Computed values

alpha-arsenic tritelluride, F_i defect by HSE (remark: this charge state isn't settled) -> nearest-neighbour F–As distance, charge state +1 1.83 angstrom, nearest-neighbour F–Te distance, charge state -1 2.56 angstrom